Simulation summary

fluorinated wurtzite ZnO(10-10), with 11.9 F per nm², C atom (bonded to O and 2 C; one of 2 alike) of intact adsorbed hexafluoroacetylacetone (enol), coverage 0.75 per nm² by r2SCAN on r2SCAN+rVV10 geometries (remark: the surface is metastable, as it has a lower form; at best metastable, as a reacted form is lower; a bond of the surface opens; less sure, as electrons probably drifted into a level that the hole pulls down) => Bader charge of C (with the core hole, counting its charge) -0.26 e, adsorbate's gain of Bader electrons with the core hole (which overstates the charge transfer) 0.34